{"compound": "Y10PN", "space_group": "P2/m", "system": "+3% biaxial strain in the (001) plane", "method": "PET-OMat-S (machine-learned potential)", "lowest zone-centre optic mode frequency (negative when imaginary) [cm⁻¹]": 36.29}
{"compound": "Fe1 Ni1 Se2", "space_group": "P-4m2, No. 115", "method": "hybrid DFT (HSE06)", "remark": "not the ground state", "calculated band-gap energy [eV]": 0.00}